Crystal	Space group	Method	Remark	Energy relative to the composition-weighted average of Rb$_3$TlCl$_4$ and Cs$_3$TlCl$_4$ in their I4/mmm forms [meV atom⁻¹]
Cs$_2$RbTlCl$_4$	I4/mmm, No. 139	PBEsol	doubtful: the cell and its end members may not have kept one structure	10.11